crystal & symmetry & system & functional & surface energy σ [J m⁻²] \\
\hline
FTaV & Cm & (010)-oriented surface, 7.6 Å slab & PET-MAD-S 1.6 (machine-learned potential) & 1.87 \\